At the Boltzmann equation in PET-MAD, on a structure that the potential relaxed and DFT didn't level, Y5GaTe5 [C2/m] (temperature: 300) (remark: without scattering by electrons; metallic, and in good metals electrons carry most of the heat; the lattice part leaves out scattering by electrons, so may be too high) shows a lattice thermal conductivity along b at 300 K by the Boltzmann equation in a learned potential of 5.23 W/(m K) and a lattice thermal conductivity along c at 300 K by the Boltzmann equation in a learned potential of 2.86 W/(m K). According to Boltzmann equation in PET-OMat, on a structure that the potential relaxed and DFT didn't, PdIr2F9 [P-1] (temperature: 300) (remark: without scattering by electrons or spins) has a lattice thermal conductivity along b at 300 K by the Boltzmann equation in a learned potential of 7.06 W/(m K) and a lattice thermal conductivity along c at 300 K by the Boltzmann equation in a learned potential of 5.33 W/(m K).